Hf2SiGeO8 in P-4m2 by r2SCAN → calculated band gap 5.13 eV
Sr2ZnN2 in I4/mmm, tetragonal, scandium dopant on a strontium site, 1/10 substitution by mBJ (remark: doubtful) → net spin magnetisation per cell 0.001 μB, largest single-site spin moment (m_max) 0.001 μB
ordered HfSi0.25Ge0.75O4 in P-43m, cubic by MACE-MPA-0+D3(BJ) (machine-learned potential) → formation energy per atom -2.71 eV per atom
Zr4Al2SbP in Pm by PBEsol → mean atomic volume 19.1 A^3/atom